[r2SCAN+rVV10 with HSE06 band edges] Rb2TbScTe4 (P2/m), Sc on Tb's site, in the growth that favours it most: formation energy ΔEf with the Fermi level at the center of the bandgap = -0.08 eV
[HSE06 hybrid DFT] (010) GeSb2Te4 surface (Pbam, #55), Te termination above Sb, from the bulk band edges: EA = 4.14 eV